| formula | symmetry | functional | permittivity at 633 nm (ε1) | permittivity at 633 nm (ε2) |
|---|---|---|---|---|
| AlCu2Pd4La | R-3m | r2SCAN | -7.5 | 13 |
| AgPd6Zr | P4/mmm | r2SCAN | 22 | 29 |
| InZr6Sb2 | P-62m | r2SCAN | -5.5 | 20 |
| AlPtNiSc | F-43m | r2SCAN | -4.1 | 11 |
| RhMg6 | Cmcm | r2SCAN | -12 | 15 |
| Ga4ZrY | I-4m2 | r2SCAN | 8.5 | 19 |
| Ru3NbP2 | Pmc21 | r2SCAN | 12 | 32 |
| PtIrNi2 | R-3m | r2SCAN | -20 | 24 |
| Sn3Au2Ca2 | C2/m | r2SCAN | -8.1 | 17 |
| CrMnFeAs | F-43m | r2SCAN | 16 | 31 |
| NbTaC2 | R3m | r2SCAN | 9.6 | 33 |
| ZnNi6La12 | Im-3 | r2SCAN | -7.7 | 17 |